Calculated properties

| Crystal | Method | Remark | d_min(adatom–Pt) at the saddle point of the lowest-energy hopping path [Å] | Adatom height at the transition state of the easiest hop, relative to the clean surface's outermost atom [Å] | Bader charge at the saddle point of the lowest-barrier hop [e] | Magnitude of the adatom's Hirshfeld spin moment at the transition state of the lowest-barrier hop [Bohr magnetons] |
|---|---|---|---|---|---|---|
| a single Cu adatom on Pt(111) with a quarter monolayer of N | r2SCAN+rVV10 | the program warned about an electronic state; the added element's arrangement is assumed | 2.42 | 0.88 | 0.46 | 0.00 |